Calculated properties

NbW2 [Fmmm] | PBE | density of states N(E) averaged over approximately EF ± 0.2 eV 0.445 states/eV per atom | mean Fermi velocity ⟨vF⟩ 8.103 10⁵ m/s
AuCuIn [F-43m], on the lattice of AuAgIn | PBEsol | mean nearest-neighbor separation 2.759 Å | average distance from the Cu site to its 4 nearest neighbors 2.759 Å
titanium orthosilicate (TiSiO4) [P2], +3% uniaxial strain along [001], other dimensions held | HSE06 | calculated bandgap energy 5.7 eV
Mg4PbSiO8 [F-43m] | PBEsol (remark: without LO-TO splitting) | ω_max(Γ) 741 1/cm
PrTiO3 [R-3c], -1% biaxial strain in the (0001) plane | PET-OMat-S (machine-learned potential) | E_strain 2.380 meV atom⁻¹ | direction-averaged in-plane stress σip (positive for tension) -3.018 GPa
GaSiGe2 [P1], P1 order with 50% unlike pairs | PBE (remark: doubtful) | density of states N(E) averaged over approximately EF ± 0.4 eV 0.338 states/eV per atom
titanium disulfide (TiS2) [P-3m1], -3% biaxial strain in the (0001) plane | PBE+D3(BJ) | a-axis lattice constant 3.260 Å | cell parameter along the c axis 5.568 Å | density 3.628 g/cm3 | mean nearest-neighbor separation 2.390 Å | shortest Ti–neighbor distance in the first coordination shell 2.390 Å | longest Ti bond length in the first coordination shell 2.390 Å [experiment: unstrained TiS2 (1T, P-3m1): a = 3.4, c = 5.7 Å; unstrained TiS2 (C6, P-3m1): density 3.27 g/cm³]
Cd2SeS [P-4m2], +1.5% biaxial strain in the (001) plane | PBE | frequency of the lowest Γ-point optical mode (negative values denote imaginary frequencies) 49.76 1/cm
AgCu2Sn [P-6m2] | r²SCAN | density of states N(E) averaged over approximately EF ± 0.2 eV 0.337 states/eV per atom | mean Fermi velocity ⟨vF⟩ 9.119 10⁵ m/s
Ga4SbAs3 [P3m1] | PBE+D4 | calculated bandgap energy 0.0 eV [experiment: GaAs0.75Sb0.25 (alloy, F-43m): band gap 1.08 eV (film, 300 K, photoemission)]
zinc germanium nitride (ZnGeN2) [P3m1], +2.25% biaxial strain in the (0001) plane | LDA | E_strain 12.86 meV atom⁻¹ | direction-averaged in-plane stress σip (positive for tension) 8.060 GPa
Ru3Rh [Pm-3m], +2% biaxial strain in the (110) plane | PBEsol | density 12.23 g/cm3 | mean nearest-neighbor separation 2.638 Å | shortest Ru–neighbor distance in the first coordination shell 2.638 Å | longest Ru bond length in the first coordination shell 2.718 Å | perpendicular strain ε⊥ along the (110) normal -1.009 %
TaSnS4, 2D form | LDA | calculated bandgap energy 0.0 eV
YScInN3 [P3m1], -1.6% biaxial strain in the (11-20) plane | MACE-MPA-0 (machine-learned potential) | E_strain 7.109 meV atom⁻¹ | direction-averaged in-plane stress σip (positive for tension) -5.525 GPa
Cd2GaIn3O8 [R-3m] | PBEsol | enthalpy of formation -1.6 eV per atom
SbI2 [I4/mmm] | PBE+D3(BJ) | atomic volume 32 Å^3/atom
Ti4CN3 [Cmmm] | GFN1-xTB (tight binding) | atomic volume 9 Å^3/atom
In5Sn [R32], on the lattice of Hg5Sn | PBE | mean nearest-neighbor separation 3.291 Å | average distance from the In site to its 12 nearest neighbors 3.359 Å
cubic perovskite calcium titanate | AM05 | calculated bandgap energy 1.8 eV [experiment: CaTiO3 (Pnma): band gap 3.62 eV]
Bi2TiWO8 [C2] | GW (G0W0@PBE) | calculated lowest direct band-gap energy E_dir 3.061 eV
Ga2AlP2Sb [P3m1] | PBEsol | enthalpy of formation -0.3 eV per atom
ZnCdSeTe [Pmm2], +2% uniaxial strain along [010] | PBE+D4 | direction-averaged hole mass mh (harmonic mean) 0.158 m0 | E_strain 1.779 meV atom⁻¹ | applied uniaxial stress (σ > 0 for tension) 0.994 GPa
Co2SO5 [C2] | PBE+U | atomic volume 13 Å^3/atom
FeMn2CSn [P4/mmm] | PBE | a-axis lattice constant 3.876 Å | cell parameter along the c axis 3.896 Å | density 8.411 g/cm3 | mean nearest-neighbor separation 2.101 Å | shortest Sn–neighbor distance in the first coordination shell 2.741 Å | longest Sn bond length in the first coordination shell 2.748 Å
CaNiOS [Pmmm] | revPBE | density of states N(E) averaged over approximately EF ± 0.2 eV 0.544 states/eV per atom | mean Fermi velocity ⟨vF⟩ 3.623 10⁵ m/s | spin polarization ratio near the Fermi energy -60.11 % | largest atomic spin magnetic moment 0.693 μ_B
TaW2 [I4/mmm] | PBEsol | density of states N(E) averaged over approximately EF ± 0.2 eV 0.385 states/eV per atom | mean Fermi velocity ⟨vF⟩ 7.713 10⁵ m/s
Cu2IrGa [Fm-3m], at 15 GPa | TPSS | density of states N(E) averaged over approximately EF ± 0.2 eV 0.415 states/eV per atom | mean Fermi velocity ⟨vF⟩ 7.243 10⁵ m/s
PbPt2O3 [Cmmm] | r²SCAN | density of states N(E) averaged over approximately EF ± 0.2 eV 0.362 states/eV per atom
SnWO5 [I4mm] | HSE06@PBE | calculated bandgap energy 3.8 eV
RuCoSi4 [R-3m] | SevenNet-l3i5 (machine-learned potential) | atomic volume 14 Å^3/atom
ScInGaN3 [P-3m1], on the lattice of ScInAlN3 | PBE (remark: doubtful) | static relative permittivity 42
Ag2InGaTe4 [Ama2] | MACE-MPA-0 (machine-learned potential) | enthalpy of formation -0.3 eV per atom